crystal  space group  case  theory  change in total magnetic moment of the cell on adding one H atom [μ_B]
LaMg3  Fm-3m  interstitial H  r2SCAN meta-GGA  0.00